First-principles data

[optB88-vdW//rev-vdW-DF2] HCOOH* → CHOH* + O* on Ru(0001) (remark: the same calculation in rev-vdW-DF2 missed its lab check): activation barrier from the adsorbed reactant = 0.63 eV, energy of the transition state relative to the gas-phase reactant = -0.23 eV
[optB88-vdW//rev-vdW-DF2] CCHCH2CHCCHCH2CO* → CCHCH2CHCCCH2CO* + H* on Ir(111) (remark: the same calculation in rev-vdW-DF2 missed its lab check): activation barrier from the adsorbed reactant = 0.69 eV